Q: What does DFT-PBEsol give for wurtzite Al0.75Sc0.25N with La on 8.33% of the cation sites ((0001) film at +3% biaxial strain, one quasi-random Al32Sc12La4N48 cell) (remark: not checked against measurements)?
A: The longitudinal sound velocity v$_{33}$^D is 7.75 km/s.

Task: estimate the DFT-PBEsol result for gadolinium-doped wurtzite GaN (50% of cation sites) (stress-free, one quasi-random Ga24Gd24N48 cell) (remark: not checked against measurements).
Answer: longitudinal sound velocity v$_{33}$^D 5.16 km/s

Task: estimate the DFT-PBEsol result for Be/Hf co-substituted wurtzite GaN with cation-site fractions of 25% Be and 25% Hf (stress-free, one quasi-random Ga24Be12Hf12N48 cell) (remark: not checked against measurements).
Answer: longitudinal sound velocity v$_{33}$^D 6.04 km/s

Q: What does DFT-PBEsol give for Zn/Zr co-substituted wurtzite AlN with cation-site fractions of 16.7% Zn and 16.7% Zr (stress-free, one quasi-random Al32Zn8Zr8N48 cell)?
A: The longitudinal sound velocity v$_{33}$^D is 8.12 km/s.

Task: estimate the DFT-r2SCAN result for wurtzite BeO with Zn on 41.7% of the cation sites (stress-free, one quasi-random Be28Zn20O48 cell) (remark: not checked against measurements).
Answer: longitudinal sound velocity v$_{33}$^D 8.56 km/s

Q: What does DFT-r2SCAN give for wurtzite AlN with Ca on 16.7% of the cation sites and Ti on 16.7% of the cation sites ((0001) film at -1% biaxial strain, one quasi-random Al32Ca8Ti8N48 cell) (remark: not checked against measurements)?
A: The longitudinal sound velocity v$_{33}$^D is 9.05 km/s.

Q: What does DFT-HSE06 give for w-Al$_{0.75}$Sc$_{0.25}$N with Zn at 6.25% of the metal sites and charge-balancing vacancies at 2.08% of the N sites (stress-free, one quasi-random Al33Sc12Zn3N47 cell)?
A: The longitudinal sound velocity v$_{33}$^D is 8.98 km/s.

Task: estimate the DFT-PBEsol result for Mg-substituted wurtzite ZnO (25% of all cation sites) with substitution limited to every second c-plane cation layer (stress-free, Zn36Mg12O48 cell) (remark: not checked against measurements).
Answer: longitudinal sound velocity v$_{33}$^D 6.60 km/s

Q: What does DFT-PBEsol give for wurtzite AlN co-doped with Zn on 2.08% of cation sites and O on 2.08% of anion sites (stress-free, one quasi-random Al47ZnN47O cell)?
A: The longitudinal sound velocity v$_{33}$^D is 10.70 km/s.

Task: estimate the DFT-r2SCAN result for wurtzite Al$_{0.67}$Sc$_{0.33}$N co-doped with Mg on 2.08% of cation sites and O on 2.08% of anion sites (stress-free, one quasi-random Al31Sc16MgN47O cell).
Answer: longitudinal sound velocity v$_{33}$^D 8.77 km/s

Task: estimate the r2SCAN+rVV10 result for Mg/Si co-substituted wurtzite AlN with cation-site fractions of 8.33% Mg and 8.33% Si ((0001) film at +2% biaxial strain, one quasi-random Al40Mg4Si4N48 cell) (remark: not checked against measurements).
Answer: longitudinal sound velocity v$_{33}$^D 10.47 km/s

Task: estimate the DFT (LDA) result for wurtzite GaN with Sc on 25% of the cation sites ((0001) film at +3% biaxial strain, one quasi-random Ga36Sc12N48 cell) (remark: not checked against measurements).
Answer: longitudinal sound velocity v$_{33}$^D 6.90 km/s